Computed values

PBEsol run on B2 Mn5 Si1 (#140) finished: volume = 10 Å3/atom